Task: estimate the harmonic transition-state theory on optB88-vdW//rev-vdW-DF2 result for the elementary step CHCHC(O)CCHC* + O* → CCHC(O)CCHC* + OH* on Mo(110) (remark: the same calculation in rev-vdW-DF2 missed its lab check on barriers).
Answer: log10(kf/s⁻¹) at 200 °C, per site at unit coverages -3.1, log10(kf/s⁻¹) at 300 °C, per site at unit coverages -0.2, log10(kf/s⁻¹) at 400 °C, per site at unit coverages 1.8 and base-10 logarithm of the per-site reverse rate constant in s⁻¹ at 300 °C and unit coverages 7.7